* a parallel bilayer of GaS in AbbA BccB stacking, at +4% biaxial strain, sites lettered from the bottom, anions in capitals: r2SCAN+rVV10 (remark: not checked against measurements) valence band maximum relative to the vacuum above (at 0.17 of the way from Γ to M) -5.997 eV, share of the valence band maximum on layer 1 from the bottom 51 %, share of the valence band maximum on layer 2 from the bottom 49 %, conduction band minimum relative to the vacuum above (at Γ) -4.244 eV, share of the conduction band minimum on layer 1 from the bottom 48 %, share of the conduction band minimum on layer 2 from the bottom 52 %
* α-In2Se3-type monolayer of Al2Se2Te (Se-Al-Te-Al-Se from the bottom), relaxed from a polar start, fourfold metal below and sixfold above: DFT (LDA) (remark: not checked against measurements; another form is lower than the polar one) valence band maximum relative to the vacuum above -5.607 eV, conduction band minimum relative to the vacuum above -5.184 eV
* a parallel bilayer of H-WTe2 on PtS2 in AbC BcB stacking, sites lettered from the bottom, anions in capitals, strained to a common lattice: rev-vdW-DF2 (remark: not checked against measurements) valence band maximum relative to the vacuum above -4.949 eV, conduction band minimum relative to the vacuum above -4.435 eV
* a bilayer of PtSSe (Se-Pt-S from the bottom) on HfS2 in AbC BaC stacking, sites lettered from the bottom, anions in capitals, strained to a common lattice: r2SCAN+rVV10 (remark: not checked against measurements) valence band maximum relative to the vacuum above (at 0.41 of the way from Γ to K) -6.663 eV, share of the valence band maximum on layer 1 from the bottom 2 %, share of the valence band maximum on layer 2 from the bottom 98 %, conduction band minimum relative to the vacuum above (at M) -5.964 eV, share of the conduction band minimum on layer 1 from the bottom 99 %, share of the conduction band minimum on layer 2 from the bottom 1 %
* monolayer PtS2 on a polar monolayer of α-In2Se3-type Ga2Te3, 2×2 on √3×√3 cells, rotated by 30°, the polar layer strained to fit, the polar layer's dipole away from PtS2, which lies on its sixfold side: optB86b-vdW (remark: not checked against measurements; rough, as the gap is nearly or fully closed) valence band maximum relative to the vacuum above -5.433 eV, conduction band minimum relative to the vacuum above -5.321 eV
* bilayer of GaSe-type GaInSe2 (Se-Ga-In-Se from the bottom) on GaSe-type GaInSe2 (Se-In-Ga-Se from the bottom) in AbbA BccB stacking, sites lettered from the bottom, anions in capitals: r2SCAN+rVV10 (remark: not checked against measurements) valence band maximum relative to the vacuum above (at 0.14 of the way from Γ to K) -5.987 eV, share of the valence band maximum on layer 1 from the bottom 49 %, share of the valence band maximum on layer 2 from the bottom 51 %, conduction band minimum relative to the vacuum above (at Γ) -4.476 eV, share of the conduction band minimum on layer 1 from the bottom 49 %, share of the conduction band minimum on layer 2 from the bottom 51 %
* α-In2Se3-type monolayer of Al2S2Se (S-Al-S-Al-Se from the bottom), relaxed from a polar start, fourfold metal below and sixfold above: PBEsol with spin-orbit coupling (remark: not checked against measurements) valence band maximum relative to the vacuum above (at Γ) -6.065 eV, conduction band minimum relative to the vacuum above (at M) -5.174 eV
* bilayer of GaSe-type GaInTe2 (Te-Ga-In-Te from the bottom) on GaSe-type GaInTe2 (Te-In-Ga-Te from the bottom) in AbbA BccB stacking, sites lettered from the bottom, anions in capitals: HSE06 on r2SCAN+rVV10 geometries (remark: not checked against measurements) valence band maximum relative to the vacuum above (at 0.12 of the way from Γ to K) -5.465 eV, share of the valence band maximum on layer 1 from the bottom 48 %, share of the valence band maximum on layer 2 from the bottom 52 %, conduction band minimum relative to the vacuum above (at M) -3.940 eV, share of the conduction band minimum on layer 1 from the bottom 68 %, share of the conduction band minimum on layer 2 from the bottom 32 %
* monolayer PbGeSSe adopting the SnS structure, with Ge and S located above Pb and Se, relaxed from a polar start: HSE06 on r2SCAN+rVV10 geometries (remark: not checked against measurements; another form is lower than the polar one) valence band maximum relative to the vacuum above (at 0.80 of the way from Γ to X) -5.695 eV, conduction band minimum relative to the vacuum above (at Y) -4.097 eV
* bilayer of α-In2Se3-type In2Te3 (fourfold side down) on α-In2Se3-type In2Te3 (fourfold side up) in AcBbA CbBaC stacking, sites lettered from the bottom, anions in capitals: rev-vdW-DF2 (remark: not checked against measurements) valence band maximum relative to the vacuum above -5.628 eV, conduction band minimum relative to the vacuum above -5.275 eV
* an α-In2Se3-type monolayer of AlInSe2Te (Se-Al-Te-In-Se from the bottom), the polar form is the one with its fourfold metal below, in the reversed form with its fourfold metal above, on the polar form's lattice: DFT-r2SCAN (remark: not checked against measurements) valence band maximum relative to the vacuum above -4.922 eV, conduction band minimum relative to the vacuum above -4.025 eV
* bilayer of BiTeI (Te-Bi-I from the bottom) on BiTeI (I-Bi-Te from the bottom) in AcB CbA stacking, sites lettered from the bottom, anions in capitals: rev-vdW-DF2 (remark: not checked against measurements) valence band maximum relative to the vacuum above -5.751 eV, conduction band minimum relative to the vacuum above -4.559 eV
* 2L In2S3 (α-In2Se3 type, fourfold sides inward, AcBbA BcCaB), at +4% biaxial strain, sites lettered from the bottom, anions in capitals: r2SCAN+rVV10 (remark: not checked against measurements) valence band maximum relative to the vacuum above (at K) -7.355 eV, share of the valence band maximum on layer 1 from the bottom 100 %, share of the valence band maximum on layer 2 from the bottom 0.00 %, conduction band minimum relative to the vacuum above (at Γ) -6.298 eV, share of the conduction band minimum on layer 1 from the bottom 42 %, share of the conduction band minimum on layer 2 from the bottom 58 %
* a bilayer of MoSiGeN4 (N-Ge-N-Mo-N-Si-N from the bottom) on MoSi2N4 in AbBcBbA BaAcAaB stacking, sites lettered from the bottom, anions in capitals, strained to a common lattice: r2SCAN+rVV10 (remark: not checked against measurements) valence band maximum relative to the vacuum above (at Γ) -4.735 eV, share of the valence band maximum on layer 1 from the bottom 98 %, share of the valence band maximum on layer 2 from the bottom 2 %, conduction band minimum relative to the vacuum above (at K) -3.679 eV, share of the conduction band minimum on layer 1 from the bottom 0.00 %, share of the conduction band minimum on layer 2 from the bottom 100 %